Formula, Space group, Method, Remark, Result
intermetallic Ti3Fe2Pd, P4/mmm, TM, -, theoretical bandgap energy 0.0 eV
strontium vanadium oxide SrV2O6, C2/m, r2SCAN, doubtful, average electron effective mass 2.08 m_e